Computed values

With WC, we obtain for In2ZnSiO4 (C2/m) (+4.5% biaxial strain in the (001) plane) a DOS within ~0.2 eV of EF of 0.052 states/eV per atom.